crystal & symmetry & system & theory & remark & result & observed \\
\hline
BaSr$_{2}$Ti$_{3}$O$_{9}$ & P3m1 & - & MACE-MPA-0 (machine-learned potential) & - & Voigt–Reuss–Hill shear modulus 58.79 GPa; E$_{Hill}$ 151.8 GPa; frequency of the highest optical mode at Γ in the computed cell 797.9 cm-1; mixing enthalpy with respect to R3m BaTiO$_{3}$ and R3m SrTiO$_{3}$ 5.476 meV per atom; ν$_{H}$ 0.291; polycrystalline longitudinal sound velocity 6.181 km s⁻¹ & - \\
TaRuN & P4/nmm & - & GGA-PBE & - & density of electronic states g(E) within roughly 0.4 eV on either side of the Fermi level 0.687 states/eV per atom & - \\
SrHf$_{5}$ & P2/m & (110) surface plane, t$_{film}$ = 8.3 Å & r²SCAN & - & density of electronic states g(E) within roughly 0.2 eV on either side of the Fermi level 1.239 states/eV per atom & - \\
Co3NiFe8 & Pm-3m & As substituting for Fe, 1 in 16 & GGA-PBEsol & - & lattice parameter a 5.395 Å; average distance from the dopant site to its 4 nearest neighbors 2.355 Å; relative variation of the volume per atom 0.539 % & - \\
GeSiO$_{4}$ & Cc & (010) surface plane, t$_{film}$ = 4.4 Å & HSE06@PBE & - & theoretical smallest valence-to-conduction band gap at the same k-point 6.224 eV & - \\
NaO3Cl & P21/m & (001) surface, 12.4 Å film & HSE06@PBE & - & theoretical VBM–CBM gap 6.76 eV & - \\
In$_{5}$GaTe$_{2}$Se$_{4}$ & - & 2D sheet & LDA & doubtful & ionization potential (IP) 5.77 eV & - \\
CoAgCu$_{2}$ & P4/mmm & - & PET-OMat-S (machine-learned potential) & - & Voigt–Reuss–Hill shear modulus 45.50 GPa; E$_{Hill}$ 122.5 GPa; elastic constant C$_{11}$ 216.1 GPa; elastic constant C$_{12}$ 78.55 GPa; elastic constant C$_{13}$ 113.4 GPa; elastic constant C$_{33}$ 152.2 GPa & - \\
Sn2Pb2Si4C5Ge3 & Pm & - & r²SCAN & - & E$_{form}$ 0.56 eV/atom & - \\
TaW & Cmmm & (100) surface, 6.4 Å film & GGA-PBE & - & density of electronic states g(E) within roughly 0.2 eV on either side of the Fermi level 1.532 states/eV per atom & - \\
α-silver(II) fluoride & - & - & LDA & doubtful: it includes the strain energy of another functional's geometry & E$_{form}$ -1.24 eV/atom & formation enthalpy = -354 kJ/mol (298.15 K) \\
AlGaAs$_{2}$ & Cm & Ge-for-Ga substitution (GeGa) (site 3 of 3), 1 in every 9 substituted & GGA-PBEsol & doubtful & substitution energy 1.18 eV & - \\